Computed values

RPA@r2SCAN run on orthorhombic SiGeC₂ (space group Pmn2₁) finished: excess enthalpy over a mechanical mixture of P42/mnm SiC and P42/mnm GeC = 14.34 meV per atom
HSE12 run on orthorhombic SiGe₃C₄ (space group Amm2) (remark: doubtful: it includes the strain energy of another functional's geometry) finished: excess enthalpy over a mechanical mixture of P42/mnm SiC and P42/mnm GeC = 9.751 meV per atom